Computed values

MgCd2HgS2Se2 [Pm] by BLYP => ΔH_mix relative to Cd3HgS2Se2 (Pmm2) and Mg3HgS2Se2 (Pmm2) 2.960 meV/atom